DFT results

* Ta2PtAl3 (P3m1): GGA-PBEsol density of states N(E) averaged over approximately EF ± 0.2 eV 0.720 states/eV per atom
* TaO (R-3m), pressurized to 16 GPa: PBEsol+SOC density of states N(E) averaged over approximately EF ± 0.2 eV 0.404 states/eV per atom, ⟨vF⟩ 7.883 10⁵ m/s